Computed values

AK13 predicts that Ba₂Cs₂STe₂ (C2/m) has an electron effective mass of 1.01 m0.

PET-OMat-S+D3(BJ) (machine-learned potential) predicts that Ge₃O₈Pb (C2/m) (uniaxial strain ε = -0.8% along [010]) has a mean atomic volume of 10.7 Å3/atom.